Computed values

V_O at the 180° (010) domain wall in orthorhombic Pca2_1 HfO2, tetragonal mode in phase across the wall, in-register polar layers, +2 charge state, defect position (0.25, 0.75, 0.25) in nonpolar parent cell units, O site of coordination number 3, one defect every 106 Å² of wall by HSE06 on r2SCAN+rVV10 geometries (remark: not checked against measurements; uncorrected for its images' field, which can attract the wall) → abs(E_domain 1 − E_domain 2) of the defect 0.013 eV
Al in place of Zr paired with a vacancy of O at the 180° domain wall on (100) in polar orthorhombic (Pca21) ZrO2, with the tetragonal pattern kept and the polar layers in register, charge +1, defect at (0, 0, 0) and (0.25, -0.25, 0.25) of the non-polar parent's cell, 3-fold O site, one defect per 51 Å² of wall by r2SCAN on r2SCAN+rVV10 geometries (remark: not checked against measurements; the defect partly reverses its neighbours; uncorrected for its images' field, which can attract the wall) → abs(E_domain 1 − E_domain 2) of the defect 0.195 eV
La in place of Hf paired with a vacancy of O at the 180° domain wall on (010) in polar orthorhombic (Pca21) HfO2, with the tetragonal pattern kept and the polar layers in register, charge +1, defect at (0, 0, 0) and (-0.25, -0.25, 0.25) of the non-polar parent's cell, 3-fold O site, one defect per 53 Å² of wall by PBEsol on r2SCAN+rVV10 geometries (remark: not checked against measurements; the defect's form is only metastable; uncorrected for its images' field, which can attract the wall) → abs(E_domain 1 − E_domain 2) of the defect 0.407 eV
Si-doped 180° (010) domain wall (Si on the Zr site) in the polar orthorhombic Pca2_1 phase of ZrO2, DW type: tetragonal pattern conserved with no polar-layer offset, charge: 0, defect position in nonpolar parent cell: (0, 0, 0), DW area per defect: 54 Å² by r2SCAN on r2SCAN+rVV10 geometries (remark: not checked against measurements; the defect partly reverses its neighbours) → abs(E_domain 1 − E_domain 2) of the defect 0.001 eV
interstitial O at the 180° domain wall on (010) in polar orthorhombic (Pca21) Hf0.5Zr0.5O2, tetragonal distortion in antiphase across a Pbca-like boundary, polar layers not offset, cation planes alternating along the c axis, net charge -2, defect at nonpolar parent coordinates (0.5, 0, 1), 53 Å² of boundary per defect by PBEsol on r2SCAN+rVV10 geometries (remark: not checked against measurements; the defect partly reverses its neighbours; the defect changes its form as the wall passes; uncorrected for its images' field, which can attract the wall) → abs(E_domain 1 − E_domain 2) of the defect 0.000 eV
Al in place of Hf paired with a vacancy of O at the 180° domain wall on (010) in polar orthorhombic (Pca21) Hf0.5Zr0.5O2, with the tetragonal pattern reversed and the polar layers in register, which is locally Pbca, cations ordered in planes that alternate along c, charge +1, defect at (0, 0, 0) and (-0.25, -0.25, -0.25) of the non-polar parent's cell, 3-fold O site, one defect per 53 Å² of wall by r2SCAN+rVV10 (remark: not checked against measurements; the defect partly reverses its neighbours; the defect changes its form as the wall passes; the defect's form is only metastable; uncorrected for its images' field, which can attract the wall) → abs(E_domain 1 − E_domain 2) of the defect 0.320 eV
paired Si_Hf and V_O at the 180° DW on (010) in o-Hf0.5Zr0.5O2 (Pca2_1), wall retaining the tetragonal pattern and polar-layer alignment, layer-by-layer cation order along [001], q = 0, defect at reduced coordinates (0, 0, 0) and (0.25, -0.25, 0.25) of the nonpolar parent structure, 3-fold oxygen site, 53 Å² of wall per defect by LDA on r2SCAN+rVV10 geometries (remark: not checked against measurements; the defect partly reverses its neighbours) → abs(E_domain 1 − E_domain 2) of the defect 0.362 eV
paired Gd_Hf and V_O at the 180° DW on (010) in o-Hf0.5Zr0.5O2 (Pca2_1), wall retaining the tetragonal pattern and polar-layer alignment, layer-by-layer cation order along [001], q = +1, defect at reduced coordinates (0, 0, 0) and (0.25, -0.25, 0.25) of the nonpolar parent structure, 3-fold oxygen site, 53 Å² of wall per defect by PBEsol on r2SCAN+rVV10 geometries (remark: not checked against measurements; uncorrected for its images' field, which can attract the wall) → abs(E_domain 1 − E_domain 2) of the defect 0.082 eV
Al in place of Hf paired with a vacancy of O at the 180° domain wall on (100) in polar orthorhombic (Pca21) HfO2, with the tetragonal pattern reversed and the polar layers in register, charge +1, defect at (0, 0, 0) and (-0.25, -0.25, 0.25) of the non-polar parent's cell, 3-fold O site, one defect per 51 Å² of wall by PBEsol on r2SCAN+rVV10 geometries (remark: not checked against measurements; uncorrected for its images' field, which can attract the wall) → abs(E_domain 1 − E_domain 2) of the defect 0.003 eV
Sr in place of Hf paired with a vacancy of O at the 180° domain wall on (010) in polar orthorhombic (Pca21) HfO2, with the tetragonal pattern kept and the polar layers in register, charge 0, defect at (0, 0, 0) and (0.25, -0.25, 0.25) of the non-polar parent's cell, 3-fold O site, one defect per 53 Å² of wall by r2SCAN+rVV10 (remark: not checked against measurements; the defect partly reverses its neighbours; the defect changes its form as the wall passes) → abs(E_domain 1 − E_domain 2) of the defect 0.990 eV
paired Y_Hf and V_O at the 180° DW on (100) in o-HfO2 (Pca2_1), same sign of tetragonal distortion in both domains, no polar-layer offset, defect of charge +1 at fractional coordinates (0, 0, 0) and (0.25, -0.25, 0.25) of the paraelectric parent, 3-coordinated oxygen site, wall area 51 Å² per defect by LDA on r2SCAN+rVV10 geometries (remark: not checked against measurements; the defect changes its form as the wall passes; uncorrected for its images' field, which can attract the wall) → abs(E_domain 1 − E_domain 2) of the defect 0.169 eV
Gd in place of Hf at the 180° domain wall on (100) in polar orthorhombic (Pca21) HfO2, with the tetragonal pattern kept and the polar layers in register, charge -1, defect at (0, 0, 0) of the non-polar parent's cell, one defect per 51 Å² of wall by HSE06 on r2SCAN+rVV10 geometries (remark: not checked against measurements; uncorrected for its images' field, which can attract the wall) → abs(E_domain 1 − E_domain 2) of the defect 0.003 eV
N-doped 180° (100) domain wall (N on the O site) in the polar orthorhombic Pca2_1 phase of HfO2, tetragonal mode in phase across the wall, in-register polar layers, -1 charge state, defect position (0.25, 0.75, 0.25) in nonpolar parent cell units, O site of coordination number 3, one defect every 51 Å² of wall by PBEsol on r2SCAN+rVV10 geometries (remark: not checked against measurements; uncorrected for its images' field, which can attract the wall) → abs(E_domain 1 − E_domain 2) of the defect 0.003 eV
Y in place of Hf at the 180° domain wall on (100) in polar orthorhombic (Pca21) Hf0.5Zr0.5O2, with the tetragonal pattern kept and the polar layers in register, cations ordered in planes that alternate along c, charge -1, defect at (0, 0, 0) of the non-polar parent's cell, one defect per 51 Å² of wall by HSE06 on r2SCAN+rVV10 geometries (remark: not checked against measurements; the two domains differ here, though by symmetry they shouldn't; uncorrected for its images' field, which can attract the wall) → abs(E_domain 1 − E_domain 2) of the defect 0.029 eV
H in place of O at the 180° domain wall on (100) in polar orthorhombic (Pca21) HfO2, with the tetragonal pattern reversed and the polar layers in register, charge +1, defect at (0.25, 0.75, 0.25) of the non-polar parent's cell, 3-fold O site, one defect per 51 Å² of wall by HSE06 on r2SCAN+rVV10 geometries (remark: not checked against measurements; uncorrected for its images' field, which can attract the wall) → abs(E_domain 1 − E_domain 2) of the defect 0.005 eV
Si-doped 180° (100) domain wall (Si on the Hf site) in the polar orthorhombic Pca2_1 phase of HfO2, DW type: tetragonal pattern conserved with no polar-layer offset, charge: 0, defect position in nonpolar parent cell: (0, 0, 0), DW area per defect: 51 Å² by LDA on r2SCAN+rVV10 geometries (remark: not checked against measurements) → abs(E_domain 1 − E_domain 2) of the defect 0.005 eV
paired Y_Zr and V_O at the 180° DW on (010) in o-ZrO2 (Pca2_1), Pbca-like wall with tetragonal mode reversed and polar layers in registry, q = +1, defect pair at (0, 0, 0) and (0.25, -0.25, -0.25) in the nonpolar parent cell, 3-fold coordinated O site, one pair per 54 Å² of wall by LDA on r2SCAN+rVV10 geometries (remark: not checked against measurements; the defect partly reverses its neighbours; the defect changes its form as the wall passes; uncorrected for its images' field, which can attract the wall) → abs(E_domain 1 − E_domain 2) of the defect 0.190 eV
proton sitting on O at the 180° domain wall parallel to (010) in the polar orthorhombic Pca2₁ phase of Hf0.5Zr0.5O2, unchanged tetragonal pattern, no offset of the polar layers, alternating (001) cation layers, defect of charge +1 at (0.25, 0.75, 0.25) in the nonpolar parent's unit cell, 3-coordinated O site, one defect per 53 Å² of domain wall by r2SCAN+rVV10 (remark: not checked against measurements; the proton changes its anion as the wall passes; uncorrected for its images' field, which can attract the wall) → abs(E_domain 1 − E_domain 2) of the defect 0.025 eV
N-doped 180° (010) domain wall (N on the O site) in the polar orthorhombic Pca2_1 phase of Hf0.5Zr0.5O2, with the tetragonal pattern kept and the polar layers in register, cations ordered in planes that alternate along c, at -2% biaxial strain across the polar axis, charge -1, defect at (0.25, 0.75, 0.25) of the non-polar parent's cell, 3-fold O site, one defect per 53 Å² of wall by HSE06 on r2SCAN+rVV10 geometries (remark: not checked against measurements; the periodic cell distorts the wall's potential step; uncorrected for its images' field, which can attract the wall) → abs(E_domain 1 − E_domain 2) of the defect 0.066 eV
La in place of Hf paired with a vacancy of O at the 180° domain wall on (100) in polar orthorhombic (Pca21) Hf0.5Zr0.5O2, with the tetragonal pattern kept and the polar layers in register, cations ordered in planes that alternate along c, charge +1, defect at (0, 0, 0) and (0.25, -0.25, -0.25) of the non-polar parent's cell, 3-fold O site, one defect per 51 Å² of wall by HSE06 on r2SCAN+rVV10 geometries (remark: not checked against measurements; uncorrected for its images' field, which can attract the wall) → abs(E_domain 1 − E_domain 2) of the defect 0.669 eV
a proton bound to O at the 180° domain wall on (100) in polar orthorhombic (Pca21) ZrO2, with the tetragonal pattern kept and the polar layers in register, charge +1, defect at (0.25, 0.75, 0.25) of the non-polar parent's cell, 3-fold O site, one defect per 51 Å² of wall by r2SCAN+rVV10 (remark: not checked against measurements; uncorrected for its images' field, which can attract the wall) → abs(E_domain 1 − E_domain 2) of the defect 0.006 eV
Gd in place of Zr at the 180° domain wall on (010) in polar orthorhombic (Pca21) ZrO2, with the tetragonal pattern kept and the polar layers in register, charge -1, defect at (0, 0, 0) of the non-polar parent's cell, one defect per 54 Å² of wall by PBEsol on r2SCAN+rVV10 geometries (remark: not checked against measurements; uncorrected for its images' field, which can attract the wall) → abs(E_domain 1 − E_domain 2) of the defect 0.000 eV